First-principles data

Compound, Symmetry, Case, Method, Remark, Surface energy σ [J m-2]
LaVO4, P4/nbm, "(100) surface, 5.7 Å film", LDA, doubtful: it includes the strain energy of another functional's geometry, 0.68